Simulation summary

clean TiN(100) surface, reaction [C6H6N]* + GaMe3 → Me* + [C6H6N]GaMe2 (GaMe3 = trimethylgallium) at a full inhibitor layer of aniline (bound by aniline → C6H6N* + ½ H2; 4.5 per nm²), less one molecule per cell,, lateral cell area 1.78 nm², under 10 Pa of gas; transition-state theory on rev-vdW-DF2//r2SCAN+rVV10 (remark: not checked against measurements; with estimated vibrations); log10 of net reaction events per site per second at 150 °C, disregarding competing reactions: -10.6; log10 of net reaction events per site per second at 250 °C, disregarding competing reactions: -7.6; log10 of net reaction events per site per second at 350 °C, disregarding competing reactions: -5.5
clean (110) facet of W, bis(ethylcyclopentadienyl)ruthenium adsorbed on a full inhibitor layer of butanethiol (bound by BuSH → C4H9S* + ½ H2; 6.1 per nm²), less one molecule per cell,, slab cell with a surface area of 1.48 nm²; transition-state theory on optB88-vdW//r2SCAN+rVV10 (remark: not checked against measurements; the reference layer relaxed to a lower form; with estimated vibrations); log10 of the rate constant for non-dissociative desorption in s⁻¹ at 150 °C: 10.1; log10 of the rate constant for non-dissociative desorption in s⁻¹ at 250 °C: 11.7; log10 of the rate constant for non-dissociative desorption in s⁻¹ at 350 °C: 12.7
methyl-functionalized amorphous SiO2 (model of SiOCH) with 2.8 Si-CH3/nm² and 1.4 OH/nm², reaction [C7H18NO2Si]* + Ru(tmm)(CO)3 → [C7H18NO2Si]Ru(tmm)(CO)2* + CO (Ru(tmm)(CO)3 = tricarbonyl(trimethylenemethane)ruthenium) at a full inhibitor layer of (3-aminopropyl)triethoxysilane (bound by APTES + H* → SiC7H18NO2* + C2H6O; 0.7 per nm²), lateral cell area 1.45 nm², under 10 Pa of gas; transition-state theory on HSE06-D3(BJ)//r2SCAN+rVV10 (remark: not checked against measurements; an unconfirmed saddle; one patch of a glass that a learned potential made; the slab may have a lower form; with estimated vibrations); Arrhenius E_a of the reaction from the adsorbed state at 250 °C: 1.95 eV; log k (base 10, k in s⁻¹) for the surface reaction from the adsorbed state at 250 °C: -5.7; log10(k_−1/s⁻¹) for the reverse step at 250 °C: 2.0; decadic logarithm of the reaction probability per incident molecule at 250 °C: -17.3
hydrogen-passivated Si0.5Ge0.5(100)-(2×1) surface with a single H on every dimer atom, reaction Ge-H* + MoOCl4 → Ge-MoOCl3* + HCl, slab cell with a surface area of 1.22 nm²; r2SCAN+rVV10 (remark: one random arrangement of the alloy); H–Cl separation at the saddle point for the bond that forms: 1.74 Å; Mo–Ge separation at the saddle point for the bond that forms: 2.88 Å; d_TS(Ge–H) of the bond cleaved in the reaction: 1.77 Å; lower bound on the magnitude of the imaginary vibrational frequency at the transition state: 516 1/cm